| Formula | System | Functional | Remark | O 1s XPS binding energy referred to the vacuum level of the surface before adsorption and calibrated to a single measured peak [eV] | O 1s binding energy shift relative to the substrate peak [eV] |
|---|---|---|---|---|---|
| fluorinated wurtzite ZnO(10-10), with 11.9 F per nm² | O atom (in CHO2; bonded to C, and to 2 Zn of the surface) of reacted HCOOH (split into CHO2 (on Zn) and H (on O)), coverage 0.75 per nm² | HSE06 ΔSCF on r²SCAN+rVV10 geometries | its lab check passed, but had no case like this; the surface is metastable, as it has a lower form; other products may be lower | 538.90 | 1.66 |